First-principles data

Task: estimate the optB88-vdW result for trigonal IrGe₄ (P3₁21).
Answer: DOS within ~0.4 eV of EF 0.247 states/eV per atom

Q: What does DFT-r2SCAN give for a neutral V_Ir center in rhombohedral Mg₂IrAl₃ (R-3m) (24-atom cell)?
A: The DOS within ~0.4 eV of EF is 0.321 states/eV per atom.

Task: estimate the mBEEF result for a Ga_Al center in trigonal Sr₃HfAl₂O₉ (P-3m1) (16.7% Ga).
Answer: DOS within ~0.4 eV of EF 0.590 states/eV per atom

Q: What does DFT-PBEsol give for a neutral Si_Co center in tetragonal Sr₂RuCoSi₂ (P-4m2) (24-atom cell)?
A: The DOS within ~0.4 eV of EF is 0.647 states/eV per atom.

Task: estimate the DFT-PBEsol result for triclinic HfZr₂Se₄ (P1).
Answer: DOS within ~0.4 eV of EF 0.522 states/eV per atom and Zr₃Se₄–Hf₃Se₄ mixing energy (C2/m endmembers as reference) -3.095 meV atom⁻¹

Q: What does HSEsol give for a Cr_Cu center in fcc copper (1 in 27)?
A: The DOS within ~0.4 eV of EF is 0.235 states/eV per atom, the net spin magnetic moment per cell is 4.037 μB and the max. atomic spin moment ms is 3.759 μB.

Q: What does DFT-r2SCAN give for a neutral W_Ti center in triclinic Ta₃WTi₂C₆ (P-1) (24-atom cell)?
A: The DOS within ~0.4 eV of EF is 0.298 states/eV per atom.

Task: estimate the DFT-r2SCAN result for orthorhombic Ba₃Ni₂RuIr₃As₆ (F222).
Answer: DOS within ~0.4 eV of EF 0.651 states/eV per atom and BaRuIrAs₂–BaNiIrAs₂ mixing energy (I-4m2 endmembers as reference) 0.314 meV atom⁻¹

Q: What does N12 give for orthorhombic Ru₃Co₃Ge₂Si₄ (Amm2)?
A: The DOS within ~0.4 eV of EF is 0.579 states/eV per atom, the spin polarisation near the Fermi level is 0.10 % and the max. atomic spin moment ms is 0.683 μB.

Q: What does DFT-PBEsol give for a substitutional vanadium impurity at the Ti site (site 3 of 4) in rhombohedral HfZr₃Ti₄N₈ (R3m) (8.33% V)?
A: The DOS within ~0.4 eV of EF is 0.383 states/eV per atom.

Q: What does v2-sregTM give for monoclinic MnRuBi₃P (Pm) (remark: not the ground state)?
A: The DOS within ~0.4 eV of EF is 0.600 states/eV per atom, the spin polarisation near the Fermi level is -12.63 % and the max. atomic spin moment ms is 3.528 μB.

Task: estimate the DFT-r2SCAN result for a neutral Nᵢ center in rhombohedral AgSn₂TeSe₃ (R-3m) (28-atom cell).
Answer: DOS within ~0.4 eV of EF 0.263 states/eV per atom

Task: estimate the DFT-HSE06 result for rhombohedral Sc₄CoPd₂Zn (R-3m).
Answer: DOS within ~0.4 eV of EF 0.459 states/eV per atom

Q: What does MS-PBEl give for tetragonal Ti₂Rh (I4/mmm)?
A: The DOS within ~0.4 eV of EF is 0.569 states/eV per atom.

Task: estimate the rVV10 result for CdSn6ZnO8 (Pm).
Answer: DOS within ~0.4 eV of EF 0.141 states/eV per atom

Task: estimate the r2SCAN+rVV10 result for a Cu_Ru center in tetragonal CaRu₂Zn₂B (P4/mmm) (1 in 8).
Answer: DOS within ~0.4 eV of EF 0.478 states/eV per atom

Task: estimate the BEEF-vdW result for monoclinic Ba₂Zn₂Al (C2/m).
Answer: DOS within ~0.4 eV of EF 0.772 states/eV per atom

Q: What does r2SCAN+SOC give for cubic Cu₄Al (P2₁3)?
A: The DOS within ~0.4 eV of EF is 0.291 states/eV per atom.

Task: estimate the DFT-r2SCAN result for cubic Mn₄Rh₄CoIr₃Si₄ (P-43m).
Answer: DOS within ~0.4 eV of EF 0.237 states/eV per atom, spin polarisation near the Fermi level 82.53 %, max. atomic spin moment ms 3.788 μB and MnRhCoSi–MnRhIrSi mixing energy (F-43m endmembers as reference) -0.862 meV atom⁻¹

Q: What does WC give for orthorhombic Ca₂IrPtSn₄ (Amm2)?
A: The DOS within ~0.4 eV of EF is 0.366 states/eV per atom.

Task: estimate the rSCAN result for a neutral V_Pt center (next to 5 Pt and 5 Ti) in tetragonal Ti₃Pt₅ (P4/mmm) (32-atom cell).
Answer: DOS within ~0.4 eV of EF 0.591 states/eV per atom

Q: What does HISS give for a neutral V_B center in tetragonal Hf₂Co₆B (P4/mmm) (36-atom cell)?
A: The DOS within ~0.4 eV of EF is 0.292 states/eV per atom, the spin polarisation near the Fermi level is 14.85 %, the net spin magnetic moment per cell is 27.95 μB and the max. atomic spin moment ms is 1.788 μB.

Q: What does PBEsol+SOC give for cubic ZrTaNi₄ (F-43m)?
A: The DOS within ~0.4 eV of EF is 1.186 states/eV per atom.

Q: What does DFT-r2SCAN give for a neutral V_Mo center in tetragonal Ta₃NbMo₂ (P4/mmm) (24-atom cell)?
A: The DOS within ~0.4 eV of EF is 0.970 states/eV per atom.

Task: estimate the DFT-PBEsol result for Ta substituting for Nb (8-fold site) in Ti2Nb5Mo (I4/mmm) (10% Ta).
Answer: DOS within ~0.4 eV of EF 1.446 states/eV per atom

Task: estimate the optB88-vdW result for Cd substituting for Bi in PdSn6Bi2 (P31m) (1 in 6).
Answer: DOS within ~0.4 eV of EF 0.436 states/eV per atom

Task: estimate the DFT-PBEsol result for a Pt_Ir center in cubic MgYIr₄ (F-43m) (3.12% Pt).
Answer: DOS within ~0.4 eV of EF 0.809 states/eV per atom

Q: What does DFT-r2SCAN give for a Sb_Sn center in hexagonal Y₅Sn₃ (P6₃/mcm) (1 in 12)?
A: The DOS within ~0.4 eV of EF is 0.604 states/eV per atom.

Q: What does r2SCAN+SOC give for monoclinic WMoSTe₃ (Pm)?
A: The DOS within ~0.4 eV of EF is 0.283 states/eV per atom.

Q: What does DFT-HSE06 give for a neutral Ni-on-La antisite in LaZrNi2Ge2 (P-3m1) (24-atom cell)?
A: The DOS within ~0.4 eV of EF is 0.329 states/eV per atom.

Task: estimate the HSEsol result for a Cl_N center in tetragonal Ba₂CoAgN (P4/mmm) (1 in 6).
Answer: DOS within ~0.4 eV of EF 0.380 states/eV per atom

Q: What does AM05 give for tetragonal TaTiSi (P4/mbm)?
A: The DOS within ~0.4 eV of EF is 0.614 states/eV per atom.